{"formula": "Pt₂Co₃Ni₂Al₇", "sg": "P2/m", "xc": "r2SCAN", "mean Ni–neighbor distance (8 nearest neighbors) [Å]": 2.505, "mean Co–neighbor distance (8 nearest neighbors) [Å]": 2.499}